LAK run on CdSeO4 [Pmn21], (100) surface, 13.1 Å film finished: electron affinity = 5.44 eV
optB86b-vdW+U+SOC run on UO2Cl, sheet finished: electron affinity = 5.66 eV
GGA-PBEsol run on CsAgTeCl6 [P312], (11-20) surface, 6.9 Å film finished: electron affinity = 4.36 eV
HSEsol run on ordered Cs0.5Rb0.5LaO2 [P-6m2, no. 187], (11-20) face, film 9.3 angstroms in thickness finished: electron affinity = 0.64 eV
GGA-PBEsol run on Ag2CrGaF8 [Cmmm], (010) surface, 7.6 Å film finished: electron affinity = 4.78 eV
r²SCAN run on Ga3NP2 [Imm2, no. 44], (010) face, film 10.9 angstroms in thickness finished: electron affinity = 4.73 eV
HSE06+D3(BJ) run on ordered Hf0.5Ti0.5S0.5Se1.5 [Pm, no. 6], 2D sheet, 2-layer-thick film (remark: doubtful: this k-mesh is coarse for a metal) finished: electron affinity = 5.22 eV
HSE run on CsO3Br [R3m, no. 160], (11-20) face, film 9.7 angstroms in thickness finished: electron affinity = 1.25 eV
SCAN+rVV10 run on InAl3P2Sb2 [P3m1], (11-20) surface, 8.3 Å film finished: electron affinity = 3.85 eV
PBEsol+D3(BJ) run on Cs2CaCl2I2 [I4/mmm, no. 139], (100) face, film 8.1 angstroms in thickness finished: electron affinity = 0.89 eV
HSE12 run on KNaZnO2 [C2/c], (001) surface, 4.4 Å film finished: electron affinity = 1.38 eV
WC run on Cs2Ga3 intermetallic [I4/mmm, no. 139], (101) face, film 5.8 angstroms in thickness finished: electron affinity = 1.22 eV
r²SCAN+rVV10 run on magnesium metasilicate post-perovskite [Cmcm, no. 63], (110) face, film 5.2 angstroms in thickness finished: electron affinity = 2.78 eV
rVV10 run on Nb3TeI7 [P3m1, no. 156], 2D sheet, 2-layer-thick film (remark: doubtful) finished: electron affinity = 4.29 eV
HSE run on copper iodide, 2D sheet finished: electron affinity = 2.15 eV
HSE run on Bi2SO6 [C2/c, no. 15], (001) face, film 3.9 angstroms in thickness finished: electron affinity = 2.06 eV
DFT-LDA run on tin germanide (SnGe5) [Cmc21, no. 36], (100) face, slab thickness 12.3 Å, H-passivated finished: electron affinity = 3.72 eV
DFT-LDA run on AuInTe2 [Pccm], sheet, 1 layer finished: electron affinity = 3.64 eV
r²SCAN+D3(BJ)-ATM run on CaHgO2 [P63/mmc], (11-20) surface, 3.6 Å film finished: electron affinity = 2.36 eV
WC run on LaVO4 [I41/a], (001) surface, 14.8 Å film finished: electron affinity = 3.59 eV
HSEsol run on ordered Rb0.8K0.2I [I4/mmm, no. 139], (110) face, film 14.5 angstroms in thickness finished: electron affinity = 1.57 eV
PBEsol+D3(BJ) run on ordered CdSe0.5Te0.5 [P4/nmm, no. 129], (100) face, film 8.3 angstroms in thickness finished: electron affinity = 3.94 eV
SG4 run on InAl4N2P3 [R3m, no. 160], (11-20) face, film 3.6 angstroms in thickness finished: electron affinity = 3.54 eV
vdW-DF-cx run on KNa2VO4 [I-42m], (100) surface, 11.5 Å film finished: electron affinity = 2.22 eV